- 2H-WTe2 in P63/mmc, Ru substituting for W, 25% Ru: rVV10 (remark: doubtful: the moment doesn't fit the electron count, so bands are partly filled on this k-mesh) net spin moment of the cell 0.625 μB, largest spin moment on one atom 0.437 μB
- Cs$_{2}$MnSe$_{2}$ in Ibam, neutral Va$_\text{Mn}$ center, supercell size: 30 atoms: r2SCAN+rVV10 (remark: not the ground state) net spin moment of the cell 23 μB, largest spin moment on one atom 4.406 μB